SnGeSeS in Pmc21 by r2SCAN+rVV10 -> lattice thermal conductivity κ_a at room temperature from r2SCAN BTE calculations 3.33 W/mK, lattice thermal cond. κ_latt ∥ b (T = 300 K, r2SCAN, Boltzmann eq.) 1.40 W/mK, lattice thermal conductivity along the c axis at room temperature (BTE, r2SCAN) 1.03 W/mK, phonon mean free path at 50% cumulative lattice thermal conductivity at room temperature (BTE, r2SCAN) 13.3 nm, isotope-pure κ_ph at room temperature, averaged over directions (BTE, r2SCAN) 1.96 W/mK, four-phonon scattering fraction for heat-carrying modes at room temperature from the Boltzmann transport equation with r2SCAN 10.7 %
In2 Te4 V1 in P-3m1, #164 by r2SCAN+rVV10 (remark: without scattering by spins) -> lattice thermal conductivity κ_a at room temperature from r2SCAN BTE calculations 8.14 W/mK, lattice thermal cond. κ_latt ∥ b (T = 300 K, r2SCAN, Boltzmann eq.) 8.14 W/mK, lattice thermal conductivity along the c axis at room temperature (BTE, r2SCAN) 1.13 W/mK, isotope-pure κ_ph at room temperature, averaged over directions (BTE, r2SCAN) 5.89 W/mK, largest eigenvalue of κ_lat (r2SCAN, phonon BTE, T = 300 K) 8.14 W/mK